Computed values

## Ni3CuIn2 [No. 187]
DFT (PBE) results
a-axis lattice constant: 4.340 angstrom
length of lattice vector c: 5.309 angstrom
calculated density: 8.998 g/cc
avg. NN distance rNN: 2.549 angstrom

## Au4NBr [No. 215]
DFT-LDA results
stiffness matrix element C44: 0.94 GPa
Hill-averaged Poisson ratio: 0.495
longitudinal wave velocity of the polycrystalline aggregate: 2.818 km/s
polycrystalline transverse sound velocity: 0.292 km/s
Debye temperature derived from elastic moduli: 35.56 K

## PbO, two-dimensional (2D) nanosheet
DFT (PBE) results
remark: without LO-TO splitting
ω_max(Γ): 454 1/cm

## ordered W0.25Mo0.75Ru3 [No. 25]
DFT (PBEsol) results
density of states within about 0.4 eV of the Fermi energy: 0.956 states/eV per atom

## HfWO5 [No. 6]
DFT (PBEsol) results
a-axis lattice constant: 3.875 angstrom
b: 3.795 angstrom
length of lattice vector c: 6.558 angstrom
calculated density: 7.711 g/cc
avg. NN distance rNN: 1.895 angstrom
cell angle beta (conventional cell): 99.00 °

## Ba2ZrSnO6 [P4/mmm], +2.4% biaxial strain in the (110) plane
DFT (PBEsol) results
a-axis lattice constant: 5.891 angstrom
length of lattice vector c: 4.273 angstrom
calculated density: 6.507 g/cc
avg. NN distance rNN: 2.256 angstrom
shortest bond length from Zr to its first coordination sphere: 2.056 angstrom
maximum first-shell bond length around zirconium: 2.136 angstrom

## RbLuTi2O6 [No. 38], lattice parameters set to KLuTi2O6 values
DFT (PBE) results
avg. NN distance rNN: 1.996 angstrom
avg. NN distance at the Rb site (20 neighbors): 3.106 angstrom

## GaAl3O6 [R3], +2.4% biaxial strain in the (0001) plane
DFT (PBE) results
a-axis lattice constant: 4.989 angstrom
length of lattice vector c: 13.08 angstrom
calculated density: 4.357 g/cc
avg. NN distance rNN: 1.915 angstrom
shortest bond length from Ga to its first coordination sphere: 1.956 angstrom
maximum first-shell bond length around gallium: 2.145 angstrom

## Al2SbBi [No. 160]
PBEsol+D3 results
remark: without LO-TO splitting
ω_max(Γ): 323 1/cm

## CuZr [No. 63]
r2SCAN meta-GGA results
remark: doubtful
mean magnitude of the group velocity on the Fermi surface: 2.589 10⁵ m/s

## LiTlSnSb2 [No. 115]
WC results
density of states within about 0.2 eV of the Fermi energy: 0.300 states/eV per atom

## BN, sheet
DFT (PBEsol) results
calculated direct gap Eg,dir: 4.619 eV